| Compound | Symmetry | Case | Functional | Result |
|---|---|---|---|---|
| MgAg2SiS4 | I-42m, tetragonal | - | r2SCAN | lowest Γ-point phonon frequency excluding acoustic modes (imaginary reported as negative) 50.45 1/cm; mean electronic dielectric constant ε_∞ 5.277; isotropically averaged refractive index n(λ → ∞) 2.297; optical anisotropy Δn (n_e − n_o) 0.144 |
| Pd3Zn | I4/mmm, tetragonal | - | r2SCAN | lowest Γ-point phonon frequency excluding acoustic modes (imaginary reported as negative) 124.3 1/cm |
| Ba2Al3Si | P-6m2 | - | PET-OMAD-S (machine-learned potential) | lowest Γ-point phonon frequency excluding acoustic modes (imaginary reported as negative) 70.03 1/cm |
| Pb3Sn3S2Se4 | P-3m1, trigonal | +1.5% strain applied along the [1-100] axis | SG4 | lowest Γ-point phonon frequency excluding acoustic modes (imaginary reported as negative) 32.63 1/cm |
| L12 MnNi3 | Pm-3m | -2% uniaxial strain along [001] | PET-OMat-S (machine-learned potential) | lowest Γ-point phonon frequency excluding acoustic modes (imaginary reported as negative) 204.2 1/cm |
| La3SnO | Pm-3m, cubic | - | r2SCAN | lowest Γ-point phonon frequency excluding acoustic modes (imaginary reported as negative) 95.56 1/cm |
| Sr3Ca3GeO8 | C2/m, monoclinic | +1.5% isotropic strain within the (001) plane | PBEsol | lowest Γ-point phonon frequency excluding acoustic modes (imaginary reported as negative) 68.73 1/cm; mean electronic dielectric constant ε_∞ 3.706; isotropically averaged refractive index n(λ → ∞) 1.925 |
| zinc molybdate (ZnMoO4) | P2_1/c, monoclinic | under biaxial strain of -1.5% in the (001) plane, other dimensions fixed | r2SCAN | lowest Γ-point phonon frequency excluding acoustic modes (imaginary reported as negative) -28.45 1/cm; mean electronic dielectric constant ε_∞ 2.349; isotropically averaged refractive index n(λ → ∞) 1.533 |